* Ru$_2$Si in Pnma, No. 62: PBEsol volumetric mass density 9.906 g/cm3, average distance from each atom to its closest neighbor 2.438 Å, a-axis length 5.235 Å, b lattice parameter 3.994 Å, c lattice constant 7.383 Å, mean distance d$_{avg}$ of the 13 nearest atoms from the Ru site 2.689 Å; vs observed: density 9.75 g/cm³ (orthorhombic)
* PbCdS$_2$ in P$\bar{6}$m2, No. 187: rev-vdW-DF2 formation energy from the elements -0.38 eV per atom
* Na$_2$H$_2$AsCl in Pm, No. 6, cell parameters taken from Na$_2$H$_2$PCl: PBE calculated bandgap energy 0.00 eV
* NaCu$_3$O$_2$ in R$\bar{3}$m, No. 166, at a pressure of 5 GPa: PBEsol volume per atom 13.5 Å³ per atom
* ordered HfSn$_{0.5}$Si$_{0.5}$O$_4$ in P$\bar{1}$, No. 2, (010) biaxial strain, ε$_∥$ = +1%, ε$_⊥$ = 0: HSE06@PBE calculated bandgap energy 4.67 eV
* zinc-blende cadmium(II) selenide in F$\bar{4}$3m, No. 216: PBEsol+D3(BJ) calculated bandgap energy 0.69 eV; vs observed: band gap 1.7 eV (zincblende, 300 K)
* Ba$_3$WS$_6$ in Fm$\bar{3}$m, No. 225: PET-OMAD-S (machine-learned potential) volume per atom 28.3 Å³ per atom
* La$_2$ZnHfO$_6$ in Fm$\bar{3}$m, No. 225: PBEsol a-axis length 8.020 Å, volumetric mass density 7.953 g/cm3, average distance from each atom to its closest neighbor 2.168 Å
* InGa$_2$Sb$_3$ in P3m1, No. 156: RPBE volume per atom 33.3 Å³ per atom
* ordered Ge$_{0.25}$Si$_{0.75}$O$_2$ in P$\bar{4}$, No. 81, +2.4% biaxial strain parallel to (001): PBEsol (001) out-of-plane strain -1.124 %
* BaSnZr2O6 in Pmm2: r2SCAN calculated bandgap energy 3.15 eV
* B2 cobalt monoaluminide in Pm$\bar{3}$m, No. 221: PBE volume per atom 11.6 Å³ per atom